Computed values

Li3PrBi2 (P-3m1); r2SCAN; mean Bader charge (Li): 0.86 e; mean Bader charge (Pr): 1.56 e; mean Bader charge (Bi): -2.07 e